Computed values

Q: What does PBE+D3(BJ) give for Al2AsPS4Se4 in No. 3 ((1,1) superlattice)?
A: The electron effective mass is 0.69 mₑ.

Q: What does PBE give for calcite-type AlBO3 in R-3c?
A: The electron effective mass is 0.93 mₑ.

Q: What does PBEsol give for Cs2CdPbBr3Cl3 in No. 166 ((2,2) superlattice) (remark: doubtful)?
A: The electron effective mass is 0.30 mₑ.

Q: What does PBEsol give for Mg2CdZnSe2S2 in No. 12 ((2,2) superlattice)?
A: The electron effective mass is 0.26 mₑ.

Task: estimate the LDA result for Ti2PdPtGeSi in No. 25 ((1,1) superlattice) (remark: doubtful).
Answer: electron effective mass 0.52 mₑ

Task: estimate the PBE result for MgGeAsP in No. 24 ((1,1) superlattice).
Answer: electron effective mass 0.09 mₑ

Task: estimate the PBE result for InAlGaN3 in No. 25 ((1,1) superlattice).
Answer: electron effective mass 0.15 mₑ

Task: estimate the PBE result for wurtzite aluminum arsenide in No. 186.
Answer: electron effective mass 0.19 mₑ
Measurements on AlAs (zinc blende, F-43m) find an electron mass of 0.71 m_e (density-of-states).

Q: What does WC give for Cd3ZnS2Te2 in No. 6 (remark: doubtful: the gap is so narrow that the bands may be inverted)?
A: The electron effective mass is 0.07 mₑ.

Task: estimate the GLLB-SC result for Li2TaNbO6 in No. 146 ((2,2) superlattice) (remark: doubtful).
Answer: electron effective mass 1.66 mₑ

Task: estimate the MS2 result for Mg2STe in No. 160.
Answer: electron effective mass 0.27 mₑ

Task: estimate the PBEsol result for ScInAlN3 in No. 156.
Answer: electron effective mass 0.52 mₑ